| Crystal | System | Method | Remark | Internuclear distance of the oxygen-zinc bond [Å] | Internuclear distance of the oxygen-gallium bond [Å] | O(surface)-Si(adsorbate) bond distance [Å] |
|---|---|---|---|---|---|---|
| amorphous InGaZnO4 surface with OH at an areal density of 6.9 nm⁻² | surface O atom (bonded to Zn and Ga, and to Si of the adsorbate; 0.4 Å below the adsorbate-free surface's top heavy atom) beside reacted SiH2(NEt2)2 (turned into C8H23N2Si (with H from the slab, on Ga and O)), adsorbate coverage of 0.43 per nm² | r²SCAN+rVV10 | one small patch, and a learned potential made the glass; the surface is metastable, as it has a lower form; other products may be lower | 1.92 | 2.08 | 1.66 |